Simulation summary

We ran PBEsol on Ca₃NF₃ [Pm3̄m, no. 221] and found that its min. optical phonon freq. at Γ (imag. as negative) is 138.9 1/cm, its mean clamped-ion dielectric constant is 3.442, its directionally averaged lattice thermal conductivity κL at 300 K is 11.71 W/(m K), its average lattice thermal conductivity of the isotopically pure crystal at 300 K is 11.79 W/(m K), its directionally averaged long-wavelength refractive index is 1.855 and its birefringence Δn (ne − no) is 0.000.

We ran PET-MAD-S 1.6 (machine-learned potential) on orthorhombic perovskite GaLaO₃ and found that its min. optical phonon freq. at Γ (imag. as negative) is 53.96 1/cm.